DFT results

r2SCAN+rVV10 run on stepped Al(100) surface with a single Mn adatom at a close-packed step (remark: the adatom is metastable, as it's lower once it enters or rearranges the surface) finished: d_NN(Al) at the step foot = 2.62 angstrom, magnitude of the Hirshfeld spin moment at the step's foot = 4.26 Bohr magnetons